Calculated properties

a 5-layer stack of MoS2 in AbA BcB CaC AbA BaB stacking, sites lettered from the bottom, anions in capitals
functional: HSE06 on r2SCAN+rVV10 geometries
remark: not checked against measurements
valence band edge Ev at the zone centre relative to the vacuum above the top surface: -5.798 eV
proportion of the valence-band-edge state localised in layer 1 from the bottom: 2 %
proportion of the valence-band-edge state localised in layer 2 from the bottom: 13 %
proportion of the valence-band-edge state localised in layer 3 from the bottom: 36 %
proportion of the valence-band-edge state localised in layer 4 from the bottom: 39 %
proportion of the valence-band-edge state localised in layer 5 from the bottom: 10 %